formula	theory	result
reaction AlH3I* + Cu* → AlH2I* + CuH* on Cu(111)	rev-vdW-DF2	d(Al–H) at the transition state for the bond being cleaved 2.07 Å; H-Cu separation at the saddle point for the nascent bond 2.36 Å; magnitude of the TS imaginary frequency with the slab atoms held fixed 123 cm^-1; q_Bader(ads) at the TS 0.02 e; ΔZPE‡ (forward) -0.04 eV
the reaction AlH2Cl* → AlHCl* + H* on Al-terminated θ-CuAl2(001)	rev-vdW-DF2	d(Al–H) at the transition state for the bond being cleaved 2.34 Å; magnitude of the TS imaginary frequency with the slab atoms held fixed 118 cm^-1; q_Bader(ads) at the TS -1.22 e; ΔZPE‡ (forward) -0.05 eV